First-principles data

compound	space group	case	theory	remark	result
monoclinic AsP$_{2}$Sb$_{3}$Sc$_{6}$	C2/m	-	r2SCAN	-	density of states N(E) averaged over approximately E$_{F}$ ± 0.4 eV 0.194 states/eV per atom
orthorhombic CGaNb$_{3}$	Cmcm	-	LDA	-	density of states N(E) averaged over approximately E$_{F}$ ± 0.4 eV 0.455 states/eV per atom
ZrI2Cl	Ama2	Hf substituting for Zr, 1 in 8	r²SCAN+SOC	-	density of states N(E) averaged over approximately E$_{F}$ ± 0.4 eV 0.430 states/eV per atom
trigonal Al$_{3}$Ir$_{2}$NiY$_{3}$	P31m	neutral aluminum self-interstitial (Al$_{\mathrm{i}}$), 27 atoms per supercell	HISS	-	density of states N(E) averaged over approximately E$_{F}$ ± 0.4 eV 0.388 states/eV per atom
TaTi5	P6/mmm	-	vdW-DF2	-	density of states N(E) averaged over approximately E$_{F}$ ± 0.4 eV 1.308 states/eV per atom
Mg5Rh6Sn	C2/m	neutral C interstitial, 36-atom cell	PBEsol	-	density of states N(E) averaged over approximately E$_{F}$ ± 0.4 eV 0.351 states/eV per atom
TaNb2W4Mo	Pmmm	Ti substituting for Nb, 1 in 8	HSE06	-	density of states N(E) averaged over approximately E$_{F}$ ± 0.4 eV 0.500 states/eV per atom
tetragonal CGaSc$_{2}$Y	P4/mmm	-	LDA	-	density of states N(E) averaged over approximately E$_{F}$ ± 0.4 eV 0.453 states/eV per atom
Mg2Ag3Cd3	P-6m2	-	PBEsol	doubtful	density of states N(E) averaged over approximately E$_{F}$ ± 0.4 eV 0.279 states/eV per atom
MnN	I4/mmm	B substituting for N, 1 in 16	PBEsol	-	density of states N(E) averaged over approximately E$_{F}$ ± 0.4 eV 0.558 states/eV per atom; spin polarization near E$_{F}$ -4.53 %; total magnetic moment per cell 0.832 μ_B; largest atomic spin magnetic moment 2.793 μ_B
rhombohedral ordered In$_{0.5}$Ga$_{0.5}$Sb	R3m	neutral gallium-on-indium antisite defect (GaIn) (site 2 of 2), 32 atoms per supercell	BEEF-vdW	-	density of states N(E) averaged over approximately E$_{F}$ ± 0.4 eV 0.071 states/eV per atom
TiW2MoAl12	Pmm2	neutral W vacancy (site 2 of 2), 32-atom cell	r2SCAN	-	density of states N(E) averaged over approximately E$_{F}$ ± 0.4 eV 0.315 states/eV per atom
hexagonal Sb$_{3}$ZnZr$_{5}$	P6$_{3}$/mcm	zinc-site lithium (LiZn), 1 of 4 replaced	r2SCAN	-	density of states N(E) averaged over approximately E$_{F}$ ± 0.4 eV 0.513 states/eV per atom
delta′-dititanium nitride	-	titanium-site silicon (SiTi), x_Si = 2.78%	LDA	-	density of states N(E) averaged over approximately E$_{F}$ ± 0.4 eV 0.500 states/eV per atom
tetragonal CuTi$_{3}$	P4/mmm	-	r2SCAN	-	density of states N(E) averaged over approximately E$_{F}$ ± 0.4 eV 0.964 states/eV per atom
tetragonal Co$_{3}$Si$_{5}$V	I-4m2	cobalt-site palladium (Pd$_{\mathrm{Co}}$) (next to 8 Si), 1 of 12 replaced	r2SCAN	-	density of states N(E) averaged over approximately E$_{F}$ ± 0.4 eV 0.287 states/eV per atom